{"compound": "TlAg2VCl6", "space_group": "P1", "method": "r2SCAN+U+rVV10 shifted to the HSE06 gap", "computed onset above band gap [eV]": 0.15, "onset of direct absorption at 10 per μm [eV]": 4.41, "direct absorption at 589 nm [per μm]": 0.00, "efficiency of an ideal solar cell 0.5 μm thick by direct absorption [%]": 14.3}
{"compound": "Yb2CoRuO6", "space_group": "P-1", "method": "r2SCAN+U", "states at the Fermi level per eV per atom of its element (Yb 5d)": 0.062, "states at the Fermi level per eV per atom of its element (Yb 4f)": 3.35, "states at the Fermi level per eV per atom of its element (Co 3d)": 0.045, "states at the Fermi level per eV per atom of its element (Ru 4d)": 1.52, "states at the Fermi level per eV per atom of its element (O 2p)": 0.12}
{"compound": "Ca2CuSi", "space_group": "No. 160", "method": "r2SCAN+rVV10", "wavelength (dip in reflectance) [nm]": 480, "reflectance (dip in reflectance) [%]": 38}
{"compound": "Pt5Al2Ge", "space_group": "No. 55", "method": "r²SCAN", "colour CIELAB (L*)": 79, "colour CIELAB (a*)": 1, "colour CIELAB (b*)": 4, "colour CIELAB (C*)": 4}
{"compound": "Hf3TiSe8", "space_group": "No. 166", "method": "r2SCAN+rVV10", "electron mass (in the ab plane) [m_e]": 0.46, "electron mass (along c) [m_e]": 1.4}
{"compound": "Li3PdNp2S6", "space_group": "No. 12", "method": "r2SCAN shifted to the HSE06 gap", "refractive index at long wavelengths": 2.88, "electronic permittivity": 8.27, "refractive index at 589 nm": 2.49, "birefringence at long wavelengths": 0.524, "birefringence at 589 nm": 0.327, "onset of direct absorption at 1 per μm [eV]": 1.45}
{"compound": "La2Pt6AlSi", "space_group": "No. 59", "method": "r²SCAN", "plasma frequency [eV]": 3.33, "rms Fermi velocity [×10⁵ m/s]": 4.30, "resistivity times mean free path [×10⁻¹⁶ Ω m²]": 20.7, "lowest plasma frequency [eV]": 2.80, "highest plasma frequency [eV]": 3.71, "resistivity times mean free path along best axis [×10⁻¹⁶ Ω m²]": 16.4}
{"compound": "CsTlPbF4", "space_group": "I4mm", "method": "r2SCAN shifted to the HSE06 gap with spin–orbit coupling", "refractive index at long wavelengths": 1.75, "electronic permittivity": 3.07, "refractive index at 589 nm": 1.80, "birefringence at long wavelengths": 0.022, "birefringence at 589 nm": 0.019, "Abbe number": 20}
{"compound": "Na2CeYO4", "space_group": "No. 10", "method": "r2SCAN+U", "mean Bader basin volume (Na) [Å³]": 8.8, "mean Bader basin volume (Ce) [Å³]": 17.9, "mean Bader basin volume (Y) [Å³]": 12.8, "mean Bader basin volume (O) [Å³]": 17.3}
{"compound": "SrAg2Si2", "space_group": "No. 139", "method": "r²SCAN", "field gradient Vzz (Si) [×10²¹ V/m²]": -0.10, "field gradient's asymmetry (Si)": 0.00}
{"compound": "YMn2Al10", "space_group": "Cmcm", "method": "r²SCAN", "states at the Fermi level [per eV per atom]": 0.37}
{"compound": "magnesium bromide chloride", "space_group": "No. 11", "method": "HSE06", "computed least direct gap [eV]": 5.96, "computed band gap with spin-orbit coupling [eV]": 5.82, "computed least direct gap with spin-orbit coupling [eV]": 5.82}